Simulation summary

When CoGaO₃ in P6₃/mmc, #194 is calculated with MACE-MPA-0 (machine-learned potential), the elastic modulus C44 is 60.33 GPa and the ν_VRH is 0.395.
We ran r2SCAN on BaSrCuAsO in Pm, #6 (Pm configuration, 64% heteroatomic pairs) and found that its mean atomic volume is 23.0 Å3/atom.
When C12H10CuN12 in P-1 is calculated with mTASK, the net spin moment is 0.03 μB per atom.
When W₂ZnC in R3̄m, #166 is calculated with r2SCAN, the electronic density of states near the Fermi level (within about 0.2 eV) is 0.435 states/eV per atom and the average electron speed at the Fermi level is 4.170 10⁵ m/s.
When dilithium metasilicate in Cmc2₁, #36 (+3.6% [010] uniaxial strain) is calculated with PBEsol, the total (electronic + ionic) dielectric constant is 6.6. Experimentally, unstrained Li2SiO3 (Cmc21) has a static permittivity of 6.7 (1 kHz to 10 MHz).
We ran PBEsol on SmYCo in Immm, #71 (-1% (100) biaxial strain) (remark: doubtful) and found that its net spin moment is 2.00 μB per atom.
When PtC₂O₄ in P2₁/c, #14 is calculated with r²SCANh, the theoretical band gap is 2.54 eV.
We ran PBEsol on ordered Ba₀.₈Ca₀.₂O in I4/m, #87 and found that its directionally averaged hole effective mass (harmonic mean) is 0.924 m_0, its G_VRH is 39.29 GPa, its polycrystalline Young's modulus (Hill) is 100.8 GPa, its elastic modulus C11 is 134.2 GPa and its elastic modulus C12 is 53.77 GPa.
We ran PBEsol on LaAlSe3 in R-3c and found that its formation energy is -1.32 eV/atom.
We ran revTPSS on MoTiCSi in R3m, #160 (remark: doubtful: it includes the strain energy of another functional's geometry) and found that its formation energy is -0.50 eV/atom.
We ran r2SCAN on CaInI₃ in R3m, #160 and found that its theoretical minimum direct band gap is 3.795 eV.
We ran PBEsol on CaLi₄As₂ in C2/m, #12 (with the lattice vectors of CaLi₄P₂) and found that its average nearest-neighbor distance ⟨dNN⟩ is 2.551 Å and its ⟨dNN⟩ (As site, 10-fold coordination) is 2.707 Å.
When In3AlNSb3 in P3m1 is calculated with MACE-MPA-0 (machine-learned potential), the elastic modulus C44 is 11.95 GPa, the ν_VRH is 0.445, the empirically estimated Vickers hardness is 0.804 GPa, the longitudinal sound velocity vl (polycrystalline) is 3.173 km/s, the S-wave velocity of the polycrystalline material is 0.999 km/s and the Debye temperature derived from elastic moduli is 110.0 K.
We ran PBEsol on Mg₂Ag₃Cd₃ in P6̄m2, #187 (-0.8% [11̄00] uniaxial strain) and found that its electronic density of states near the Fermi level (within about 0.2 eV) is 0.298 states/eV per atom, its ΔE vs. the undeformed cell is 0.432 meV per atom and its uniaxial stress (+ tensile, − compressive) is -0.791 GPa.
We ran HSE06 on Pd₃Al in Cmmm, #65 (remark: doubtful) and found that its average electron speed at the Fermi level is 5.514 10⁵ m/s.
We ran PBEsol on Ba₂Fe₃O₅ in Cmmm, #65 and found that its net spin moment is 0.82 μB per atom.